First-principles data

formula	system	method	remark	harmonic wavenumber [cm-1]	harmonic wavenumber with D in place of H [cm-1]
a-SiO2 (4.1 OH/nm²)	band of the O-H stretch of hydrogen-bonded OH bonded to Si (the 3rd highest in wavenumber of 3 such; one mode per cell) at the reacting site after the step O-H* + SiMe3(NC4H8) → O-SiMe2(NC4H8)* + CH4, A_cell = 1.5 nm²	r2SCAN+rVV10	such values missed their lab check in r2SCAN+rVV10; one small patch, and a learned potential made the glass; the product may have lower forms	2306	1715